When the (110) surface of Mg3ZrAu2 [Pmc21] (8.1 Å film) is calculated with HISS, the calculated band-gap energy is 0.0 eV.